Computed values

Compound, Space group, Case, Theory, Remark, Result
sodium carbide (NaC), "Immm, no. 71", -, MN15, -, calculated smallest direct gap 5.904 eV
Ir4Zn3Si, "I4/mmm, no. 139", -, PET-MAD-S 1.6 (machine-learned potential), -, energy of formation -0.4 eV per atom
C10H8Br2Cl2N2Pd, P-1, at 0.5 GPa, sX-LDA, doubtful, mean electron mass 5.00 electron masses
InB3N2P2, "Pmm2, no. 25", (010) in-plane biaxial strain of +1.5%, rev-vdW-DF2, -, reflectance at 589 nm 35.15 %; refractive index at 589 nm 3.057; extinction coefficient at 589 nm 1.548; refractive index at 193 nm 3.397; extinction coefficient at 193 nm 1.325